DFT results

formula	system	method	remark	¹⁷⁷Hf isotropic hyperfine parameter a_iso [MHz]	¹⁷⁷Hf anisotropic hyperfine parameter b (A∥ = a + 2b) [MHz]
m-HfO2	Mg_Hf-N_O complex, charge +2, spin 1/2, on the O site with 3 Hf at a mean 2.08 Å, about C1 symmetry, nucleus: Hf with 7 O at 2.04 to 2.25 Å, 3.06 Å from the atom with the most spin	r2SCAN on HSE06 geometries	the isotropic part lacks core polarization	26.9	3.13